First-principles data

Within LAK on r2SCAN geometries, a Ga atom (bonded to 5 O; 3.14 Å from the defect) at an O vacancy holding two H (charge 0; as two H on metals; the missing O was bonded to 2 Ga; nearest metals Ga at 1.7 Å, Ga at 1.9 Å, Ga at 2.6 Å, In at 3.4 Å and In at 3.5 Å) in a-InGaO (In:Ga = 1:2) (remark: such values missed their lab check; a learned potential made the glass; includes a lasting rearrangement of the glass) is found to have a gallium-71 quadrupolar coupling C_Q of -20.5 MHz.

A Ga atom (bonded to 5 O; 2.58 Å from the defect) at an O vacancy holding two H (charge +2; as one H on metal and a hydroxyl; the missing O was bonded to 1 In, 1 Ga and 1 Zn; nearest metals Ga at 2.1 Å, Zn at 2.2 Å, In at 2.7 Å, Ga at 2.8 Å and Zn at 3.1 Å) in amorphous indium gallium zinc oxide with an atomic ratio of In:Ga:Zn = 1:4:1 was studied in r2SCAN (remark: such values missed their lab check; a learned potential made the glass), where its gallium-71 quadrupolar coupling C_Q equals 11.2 MHz and its η (EFG) equals 0.56.

A Ga atom (bonded to 4 O at 1.81 to 1.85 Å) in amorphous indium gallium zinc oxide with an atomic ratio of In:Ga:Zn = 2:3:1 (defect-free, quenched sample 7) was studied in HSE06 on r2SCAN geometries (remark: such values missed their lab check; a learned potential made the glass), where its gallium-71 quadrupolar coupling C_Q equals 17.8 MHz.

A Ga atom (with a share of the trapped electrons; neighbours O at 1.88, 2.01, 2.02 and 2.04 Å; nearest metal Ga at 2.64 Å; 1.94 Å from the defect) at an O vacancy with one H 2.1 Å away (charge -1; as H on metal; the missing O was bonded to 2 Ga and 1 Zn; the metals nearest to the vacant site are Ga at 1.6 Å, Zn at 1.9 Å, Ga at 1.9 Å, Ga at 2.7 Å and Zn at 3.4 Å) in amorphous indium gallium zinc oxide with an atomic ratio of In:Ga:Zn = 2:1:1 was studied in HSE06 on r2SCAN geometries (remark: such values missed their lab check; a learned potential made the glass; it may ionize in a larger cell; metals trap two of the electrons, and in HSE06 such forms are almost never as stable as charge +1), where its gallium-71 quadrupolar coupling C_Q equals 20.6 MHz and its η (EFG) equals 0.82.

Within HSE06 on r2SCAN geometries, a Ga atom (bonded to 4 O; 4.00 Å from the defect) at an O vacancy with one H 2.4 Å away (charge -1; as H on metal; the missing O was bonded to 1 Ga and 2 Zn; the metals nearest to the vacant site are Ga at 1.4 Å, Zn at 1.6 Å, Zn at 1.7 Å, Ga at 3.3 Å and Ga at 3.4 Å) in a-GaZnO (Ga:Zn = 1:1) (remark: such values missed their lab check; a learned potential made the glass; metals trap two of the electrons) is found to have a gallium-71 quadrupolar coupling C_Q of -13.4 MHz.

A Ga atom (bonded to 4 O; 3.97 Å from the defect) at interstitial H (charge +1; as a hydroxyl; nearest metals Ga at 2.4 Å, Ga at 2.4 Å, Ga at 2.6 Å, Ga at 2.9 Å and Ga at 2.9 Å) in a-GaZnO (Ga:Zn = 2:1) was studied in HSE06 on r2SCAN geometries (remark: such values missed their lab check; a learned potential made the glass; includes a lasting rearrangement of the glass), where its gallium-71 quadrupolar coupling C_Q equals -11.3 MHz.

A Ga atom (bonded to 4 O; 2.49 Å from the defect) at an O vacancy holding one H (charge -1; as H on metal; the missing O was bonded to 2 In and 2 Zn; nearest metals Zn at 1.7 Å, In at 1.8 Å, Zn at 2.0 Å, In at 2.4 Å and In at 3.5 Å) in amorphous indium gallium zinc oxide with an atomic ratio of In:Ga:Zn = 2:1:3 was studied in LAK on r2SCAN geometries (remark: such values missed their lab check; a learned potential made the glass; it may ionize in a larger cell; metals trap two of the electrons, and in HSE06 such forms are almost never as stable as charge +1), where its gallium-71 quadrupolar coupling C_Q equals 20.2 MHz.

Within r2SCAN, a Ga atom (bonded to 5 O at 1.84 to 2.06 Å) in a-GaZnO (Ga:Zn = 5:1) (defect-free, quenched sample 4) (remark: such values missed their lab check; a learned potential made the glass) is found to have a gallium-71 quadrupolar coupling C_Q of -11.4 MHz and a η (EFG) of 0.64.